compound, space group, case, theory, ionization energy [eV]
CuAl2Se3I, Cm, "(010) surface, 9.7 Å film", rev-vdW-DF2, 5.1
Ba2SiO4, P21/m, "(010) surface, 8.5 Å film", r²SCAN+D4, 5.5
GdAlO3 perovskite, Pnma, "(100) surface, 5.3 Å film", PBEsol, 5.6
YScCS, R3m, "(11-20) surface, 7.1 Å film", EV93, 3.1
YFBr2, "Immm, #71", "2D form, 4-layer stack", optB86b-vdW, 7.5
BaSrMgAs2 (100) surface, "Cmc21, #36", 9.0-Å-thick slab, HISS+SOC, 3.8
LaYAsSb (11-20) surface, "R3m, #160", 4.3-Å-thick slab, PBEsol, 4.1
GaAlSSe2 (010) surface, "Cc, #9", 5.7-Å-thick slab, HSE06, 6.5